## Ca2GaSnN3 (P21/m)
DFT (r2SCAN) results
average volume per atom: 15 Å³ per atom

## TcSi (P213)
DFT (r2SCAN) results
average volume per atom: 13 Å³ per atom

## NiSe5Y2Zn (P-3m1, #164)
r²SCAN+rVV10 results
average volume per atom: 24 Å³ per atom

## Sr3LaNb3O12 (R3)
r²SCANh results
average volume per atom: 13 Å³ per atom

## Ba2Fe2O5 (P1, #1)
DFT (r2SCAN) results
average volume per atom: 15 Å³ per atom

## F6SeZn (P-1, #2)
r²SCAN+rVV10 results
average volume per atom: 14 Å³ per atom

## Ir3O5 (Pmn21, #31)
DFT (r2SCAN) results
average volume per atom: 11 Å³ per atom

## Co2Pd5AlS2 (I4/mmm)
DFT (r2SCAN) results
average volume per atom: 14 Å³ per atom

## F6Pd2Rb (Fd-3m, #227)
DFT (r2SCAN) results
average volume per atom: 17 Å³ per atom

## FeLaO5Sn (Pbam, #55)
r²SCAN+U+rVV10 results
average volume per atom: 13 Å³ per atom

## AuNi2 (P2/c, #13)
DFT (r2SCAN) results
average volume per atom: 13 Å³ per atom

## AgFeO4Se (P21, #4)
r²SCAN+U+rVV10 results
average volume per atom: 14 Å³ per atom